Computed values

revM11 gives MgAg2GeSe4 in Fmm2 a computed band gap of 5.50 eV. PET-OMat-S (machine-learned potential) predicts that Sn$_4$Ge$_7$C$_5$ in #6 has a lowest optical phonon at the zone centre (negative if imaginary) of 15.44 cm⁻¹. PET-OMat-S (machine-learned potential) predicts that LaPd$_4$Al in #65 has a formation energy of -0.87 eV per atom. BEEF-vdW gives TiAlMo$_5$ in #42 a volume of 15.8 Å³ per atom. TM gives LuGeNO2 in Imma an electron effective mass of 0.66 electron masses. r2SCAN+rVV10 predicts that CBrN in #160 (remark: doubtful) has an electron effective mass of 1.01 electron masses. r²SCAN gives BaSrSnS4 in I4mm an electron effective mass of 0.44 electron masses. TASK predicts that TiMnCrO$_6$ in #149 (shear strain of +3.6% between the [0001] and [1$\bar{1}$00] directions) (remark: not the ground state) has a largest spin moment on one atom of 3.068 μB. rMS-RPBEl gives Ni$_5$MgAs in #123 a density of states within about 0.2 eV of the Fermi level of 0.886 states/eV per atom. B3PW91 predicts that SrMg$_2$P$_2$ in #139 (lattice parameters set to BaMg$_2$P$_2$ values) has a computed band gap of 1.85 eV. r²SCAN predicts that ScCoC$_2$ in #38 (remark: without LO-TO splitting) has a highest zone-center phonon of 1367 cm⁻¹. GGA-PBEsol gives Al$_5$B$_2$P$_5$As$_2$ in #44 a volume of 18.4 Å³ per atom. r²SCAN predicts that Sr$_2$Pt$_3$AuSn$_4$ in #115 has a density of 10.07 g/cm³, a mean distance to the nearest neighbour of 2.850 Å, a lattice constant a of 4.696 Å, a lattice constant c of 10.71 Å and a mean distance from the Au site to its 4 nearest neighbours of 2.724 Å. HSE06 gives Au$_8$Zn$_2$Tl in #12 a formation energy of -0.09 eV per atom. r²SCAN predicts that PdAgCu3 in C2/c has a computed band gap of 0.00 eV. HSE06 predicts that cubic UMgBa2O6 in Fm-3m (under biaxial strain of +2% in the (111) plane) has a computed smallest direct gap of 3.910 eV.